Compound; Symmetry; Theory; Result
Pb2SnAs2; R-3m; r²SCAN; "degree of current spin polarization (negative when minority-spin dominated) 0.00 %; ħω_p (minimum over directions) 3.48 eV; max. eigenvalue of the ωp tensor 4.52 eV; product of bulk resistivity and electron mean free path 29.5 10⁻¹⁶ Ω m²; ρλ figure of merit along the optimum axis 23.2 10⁻¹⁶ Ω m²; ρ0λ along the worst transport axis 34.2 10⁻¹⁶ Ω m²"
Bi3Se4; R-3m; r²SCAN; "degree of current spin polarization (negative when minority-spin dominated) 0.00 %; ħω_p (minimum over directions) 2.18 eV; max. eigenvalue of the ωp tensor 3.67 eV; product of bulk resistivity and electron mean free path 28.3 10⁻¹⁶ Ω m²; ρλ figure of merit along the optimum axis 23.8 10⁻¹⁶ Ω m²; ρ0λ along the worst transport axis 45.8 10⁻¹⁶ Ω m²"
ScHfTe3; R-3; r²SCAN; "degree of current spin polarization (negative when minority-spin dominated) 0.00 %; ħω_p (minimum over directions) 1.65 eV; max. eigenvalue of the ωp tensor 2.23 eV; product of bulk resistivity and electron mean free path 39.8 10⁻¹⁶ Ω m²; ρλ figure of merit along the optimum axis 34.1 10⁻¹⁶ Ω m²; ρ0λ along the worst transport axis 59.7 10⁻¹⁶ Ω m²"
Ca2YCu; Cmcm; r²SCAN; "degree of current spin polarization (negative when minority-spin dominated) 0.00 %; ħω_p (minimum over directions) 2.83 eV; max. eigenvalue of the ωp tensor 3.68 eV; product of bulk resistivity and electron mean free path 18.3 10⁻¹⁶ Ω m²; ρλ figure of merit along the optimum axis 15.8 10⁻¹⁶ Ω m²; ρ0λ along the worst transport axis 24.0 10⁻¹⁶ Ω m²"
KHf2Zr4As3Te6; C2/m; r²SCAN; "degree of current spin polarization (negative when minority-spin dominated) 0.00 %; ħω_p (minimum over directions) 0.30 eV; max. eigenvalue of the ωp tensor 3.81 eV; product of bulk resistivity and electron mean free path 29.4 10⁻¹⁶ Ω m²; ρλ figure of merit along the optimum axis 19.7 10⁻¹⁶ Ω m²; root mean square Fermi velocity 5.41 10⁵ m/s"
cubic perovskite KBiO3; -; r²SCAN; "degree of current spin polarization (negative when minority-spin dominated) 0.00 %; ħω_p (minimum over directions) 2.52 eV; max. eigenvalue of the ωp tensor 2.52 eV; product of bulk resistivity and electron mean free path 34.7 10⁻¹⁶ Ω m²; ρλ figure of merit along the optimum axis 34.7 10⁻¹⁶ Ω m²; ρ0λ along the worst transport axis 34.7 10⁻¹⁶ Ω m²"
Ir4GeSi3; Pm; r²SCAN; "degree of current spin polarization (negative when minority-spin dominated) 0.00 %; ħω_p (minimum over directions) 2.24 eV; max. eigenvalue of the ωp tensor 6.31 eV; product of bulk resistivity and electron mean free path 14.0 10⁻¹⁶ Ω m²; ρλ figure of merit along the optimum axis 7.6 10⁻¹⁶ Ω m²; ρ0λ along the worst transport axis 36.7 10⁻¹⁶ Ω m²"
CuZnSi; P6_3/mmc; r²SCAN; "degree of current spin polarization (negative when minority-spin dominated) 0.00 %; ħω_p (minimum over directions) 7.77 eV; max. eigenvalue of the ωp tensor 10.34 eV; product of bulk resistivity and electron mean free path 7.8 10⁻¹⁶ Ω m²; ρλ figure of merit along the optimum axis 5.8 10⁻¹⁶ Ω m²; ρ0λ along the worst transport axis 9.5 10⁻¹⁶ Ω m²"
Cu7Ge; Pmn21; r²SCAN; "degree of current spin polarization (negative when minority-spin dominated) 0.00 %; ħω_p (minimum over directions) 5.38 eV; max. eigenvalue of the ωp tensor 5.72 eV; product of bulk resistivity and electron mean free path 13.2 10⁻¹⁶ Ω m²; ρλ figure of merit along the optimum axis 12.2 10⁻¹⁶ Ω m²; ρ0λ along the worst transport axis 14.1 10⁻¹⁶ Ω m²"
tetragonal WB; -; r²SCAN; "degree of current spin polarization (negative when minority-spin dominated) 0.00 %; ħω_p (minimum over directions) 4.97 eV; max. eigenvalue of the ωp tensor 6.31 eV; product of bulk resistivity and electron mean free path 10.6 10⁻¹⁶ Ω m²; ρλ figure of merit along the optimum axis 9.3 10⁻¹⁶ Ω m²; ρ0λ along the worst transport axis 14.5 10⁻¹⁶ Ω m²"
LiPtIn2; Fm-3m; r2SCAN+rVV10; "degree of current spin polarization (negative when minority-spin dominated) 0.00 %; root mean square Fermi velocity 12.78 10⁵ m/s; ħω_p (minimum over directions) 7.39 eV; product of bulk resistivity and electron mean free path 11.8 10⁻¹⁶ Ω m²; ρλ figure of merit along the optimum axis 11.8 10⁻¹⁶ Ω m²; ρ0λ along the worst transport axis 11.8 10⁻¹⁶ Ω m²"
Ge2AsSe; R-3m; r²SCAN; "degree of current spin polarization (negative when minority-spin dominated) 0.00 %; ħω_p (minimum over directions) 6.89 eV; max. eigenvalue of the ωp tensor 7.56 eV; product of bulk resistivity and electron mean free path 8.8 10⁻¹⁶ Ω m²; ρλ figure of merit along the optimum axis 8.4 10⁻¹⁶ Ω m²; ρ0λ along the worst transport axis 9.7 10⁻¹⁶ Ω m²"
Ti3Ni20P6; Fm-3m; GGA-PBEsol; degree of current spin polarization (negative when minority-spin dominated) 0.00 %
rock-salt LuSe; Fm-3m; r²SCAN; "degree of current spin polarization (negative when minority-spin dominated) 0.00 %; ħω_p (minimum over directions) 6.89 eV; max. eigenvalue of the ωp tensor 6.89 eV; product of bulk resistivity and electron mean free path 10.1 10⁻¹⁶ Ω m²; ρλ figure of merit along the optimum axis 10.1 10⁻¹⁶ Ω m²; ρ0λ along the worst transport axis 10.1 10⁻¹⁶ Ω m²"
SrY2Te8Se2; P-4m2; r²SCAN; "degree of current spin polarization (negative when minority-spin dominated) 0.00 %; ħω_p (minimum over directions) 0.24 eV; max. eigenvalue of the ωp tensor 8.61 eV; product of bulk resistivity and electron mean free path 16.2 10⁻¹⁶ Ω m²; ρλ figure of merit along the optimum axis 10.8 10⁻¹⁶ Ω m²; root mean square Fermi velocity 15.59 10⁵ m/s"
In2MoS2; P6_3/mmc; r²SCAN; "degree of current spin polarization (negative when minority-spin dominated) 0.00 %; ħω_p (minimum over directions) 2.75 eV; max. eigenvalue of the ωp tensor 7.55 eV; product of bulk resistivity and electron mean free path 14.6 10⁻¹⁶ Ω m²; ρλ figure of merit along the optimum axis 10.9 10⁻¹⁶ Ω m²; ρ0λ along the worst transport axis 45.8 10⁻¹⁶ Ω m²"
PaOsGe; Pnma; r²SCAN; "degree of current spin polarization (negative when minority-spin dominated) 0.00 %; ħω_p (minimum over directions) 1.66 eV; max. eigenvalue of the ωp tensor 2.09 eV; product of bulk resistivity and electron mean free path 30.9 10⁻¹⁶ Ω m²; ρλ figure of merit along the optimum axis 26.9 10⁻¹⁶ Ω m²; ρ0λ along the worst transport axis 38.0 10⁻¹⁶ Ω m²"
CuZn3Ga2; P4/mmm; r²SCAN; "degree of current spin polarization (negative when minority-spin dominated) 0.00 %; ħω_p (minimum over directions) 8.97 eV; max. eigenvalue of the ωp tensor 10.68 eV; product of bulk resistivity and electron mean free path 7.0 10⁻¹⁶ Ω m²; ρλ figure of merit along the optimum axis 6.4 10⁻¹⁶ Ω m²; ρ0λ along the worst transport axis 8.6 10⁻¹⁶ Ω m²"
Hf2CN; R-3m; r²SCAN; "degree of current spin polarization (negative when minority-spin dominated) 0.00 %; ħω_p (minimum over directions) 6.65 eV; max. eigenvalue of the ωp tensor 6.97 eV; product of bulk resistivity and electron mean free path 10.7 10⁻¹⁶ Ω m²; ρλ figure of merit along the optimum axis 10.4 10⁻¹⁶ Ω m²; ρ0λ along the worst transport axis 11.1 10⁻¹⁶ Ω m²"
Mg2AuGa8; P4/mmm; r²SCAN; "degree of current spin polarization (negative when minority-spin dominated) 0.00 %; ħω_p (minimum over directions) 6.69 eV; max. eigenvalue of the ωp tensor 7.80 eV; product of bulk resistivity and electron mean free path 9.8 10⁻¹⁶ Ω m²; ρλ figure of merit along the optimum axis 9.1 10⁻¹⁶ Ω m²; ρ0λ along the worst transport axis 11.4 10⁻¹⁶ Ω m²"
AgCd3; Fm-3m; r²SCAN; "degree of current spin polarization (negative when minority-spin dominated) 0.00 %; ħω_p (minimum over directions) 8.43 eV; max. eigenvalue of the ωp tensor 8.43 eV; product of bulk resistivity and electron mean free path 12.0 10⁻¹⁶ Ω m²; ρλ figure of merit along the optimum axis 12.0 10⁻¹⁶ Ω m²; ρ0λ along the worst transport axis 12.0 10⁻¹⁶ Ω m²"
Sc2NS; R-3m; r²SCAN; "degree of current spin polarization (negative when minority-spin dominated) 0.00 %; ħω_p (minimum over directions) 3.37 eV; max. eigenvalue of the ωp tensor 4.73 eV; product of bulk resistivity and electron mean free path 14.5 10⁻¹⁶ Ω m²; ρλ figure of merit along the optimum axis 12.3 10⁻¹⁶ Ω m²; ρ0λ along the worst transport axis 22.6 10⁻¹⁶ Ω m²"
Po2Te3; R-3m; r2SCAN+rVV10; "degree of current spin polarization (negative when minority-spin dominated) 0.00 %; root mean square Fermi velocity 14.47 10⁵ m/s; ħω_p (minimum over directions) 8.05 eV; product of bulk resistivity and electron mean free path 8.4 10⁻¹⁶ Ω m²; ρλ figure of merit along the optimum axis 7.5 10⁻¹⁶ Ω m²; ρ0λ along the worst transport axis 10.8 10⁻¹⁶ Ω m²"
PdAg3H; P4/mmm; r²SCAN; "degree of current spin polarization (negative when minority-spin dominated) 0.00 %; ħω_p (minimum over directions) 4.28 eV; max. eigenvalue of the ωp tensor 6.03 eV; product of bulk resistivity and electron mean free path 18.0 10⁻¹⁶ Ω m²; ρλ figure of merit along the optimum axis 15.1 10⁻¹⁶ Ω m²; ρ0λ along the worst transport axis 29.2 10⁻¹⁶ Ω m²"
Hf2AlN MAX phase; -; r²SCAN; "degree of current spin polarization (negative when minority-spin dominated) 0.00 %; ħω_p (minimum over directions) 3.50 eV; max. eigenvalue of the ωp tensor 4.70 eV; product of bulk resistivity and electron mean free path 15.9 10⁻¹⁶ Ω m²; ρλ figure of merit along the optimum axis 14.3 10⁻¹⁶ Ω m²; ρ0λ along the worst transport axis 20.3 10⁻¹⁶ Ω m²"
ScReC2; P6_3/mmc; r²SCAN; "degree of current spin polarization (negative when minority-spin dominated) 0.00 %; ħω_p (minimum over directions) 0.28 eV; max. eigenvalue of the ωp tensor 2.38 eV; product of bulk resistivity and electron mean free path 75.1 10⁻¹⁶ Ω m²; ρλ figure of merit along the optimum axis 50.4 10⁻¹⁶ Ω m²; root mean square Fermi velocity 5.33 10⁵ m/s"
Mg2IrSn; P6_3/mmc; r²SCAN; "degree of current spin polarization (negative when minority-spin dominated) 0.00 %; ħω_p (minimum over directions) 2.39 eV; max. eigenvalue of the ωp tensor 5.67 eV; product of bulk resistivity and electron mean free path 15.9 10⁻¹⁶ Ω m²; ρλ figure of merit along the optimum axis 12.4 10⁻¹⁶ Ω m²; ρ0λ along the worst transport axis 37.0 10⁻¹⁶ Ω m²"
MgHf3S6; C2/m; r2SCAN+rVV10; "degree of current spin polarization (negative when minority-spin dominated) 0.00 %; root mean square Fermi velocity 5.16 10⁵ m/s; ħω_p (minimum over directions) 2.70 eV; product of bulk resistivity and electron mean free path 21.6 10⁻¹⁶ Ω m²; ρλ figure of merit along the optimum axis 16.4 10⁻¹⁶ Ω m²; ρ0λ along the worst transport axis 35.1 10⁻¹⁶ Ω m²"
CsAu3Ga4; P4/mmm; r2SCAN+rVV10; "degree of current spin polarization (negative when minority-spin dominated) 0.00 %; root mean square Fermi velocity 8.87 10⁵ m/s; ħω_p (minimum over directions) 2.00 eV; product of bulk resistivity and electron mean free path 16.9 10⁻¹⁶ Ω m²; ρλ figure of merit along the optimum axis 11.9 10⁻¹⁶ Ω m²; ρ0λ along the worst transport axis 96.1 10⁻¹⁶ Ω m²"
InSb2Se; C2/m; r²SCAN; "degree of current spin polarization (negative when minority-spin dominated) 0.00 %; ħω_p (minimum over directions) 1.60 eV; largest r2SCAN plasma frequency ωp over all directions 3.22 eV; product of bulk resistivity and electron mean free path 50.2 10⁻¹⁶ Ω m²; ρλ figure of merit along the optimum axis 30.1 10⁻¹⁶ Ω m²; ρ0λ along the worst transport axis 98.1 10⁻¹⁶ Ω m²"
Mo3S4; R-3; r2SCAN+rVV10; "degree of current spin polarization (negative when minority-spin dominated) 0.00 %; root mean square Fermi velocity 1.92 10⁵ m/s; ħω_p (minimum over directions) 1.60 eV; product of bulk resistivity and electron mean free path 37.6 10⁻¹⁶ Ω m²; ρλ figure of merit along the optimum axis 35.9 10⁻¹⁶ Ω m²; ρ0λ along the worst transport axis 38.5 10⁻¹⁶ Ω m²"
cubic Ti3Sb; -; r²SCAN; "degree of current spin polarization (negative when minority-spin dominated) 15 %; ħω_p (minimum over directions) 2.90 eV; max. eigenvalue of the ωp tensor 2.90 eV; product of bulk resistivity and electron mean free path 19.6 10⁻¹⁶ Ω m²; ρλ figure of merit along the optimum axis 19.6 10⁻¹⁶ Ω m²; ρ0λ along the worst transport axis 19.6 10⁻¹⁶ Ω m²"